Formula  Case  Functional  Remark  Result
Mg-doped monoclinic Hf0.5Zr0.5O2 (P21/c) with Mg on 3.12% of cation sites and charge-compensating vacancies on 1.56% of O sites  Zr16Hf15MgO63 SQS supercell, one configuration, matched to the polar phase's (111) plane at +3% biaxial strain, own lowest-energy orientation  r²SCAN+rVV10  -  volume per cation site 34.00 Å³; mean in-plane stress (positive if tensile) 1.0 GPa
amorphous solid Rh20Al80  prepared by the melt-quenching technique  PBEsol  a learned potential made the glass  density of states at the Fermi level 0.30 states/(eV atom)
substitutional N_O in the a-Al2O3-based stack between W(110) electrodes, O excess 6.2 nm⁻²  in the a-Al2O3 dielectric, 8.8 Å from the terminating plane of the electrode at interface 1, first shell of 3 Al, density per area 8.8×10¹³ cm⁻²  LAK  one site in one model; includes another atom's leaving its site; includes a wider rearrangement of the stack; a lone defect's would differ; not checked against measurements  formation energy at the electrode's Fermi level (against N2 molecules and O2 molecules) 3.22 eV
gas-phase dissociative electron attachment e⁻ + PhOMe → C7H7O⁻ (SMILES [CH2]Oc1ccccc1) + H  parent molecule: anisole  B2GP-PLYP-D3(BJ)//ωB97X-D3(BJ)  not checked against measurements  thermochemical threshold energy at 0 K 3.59 eV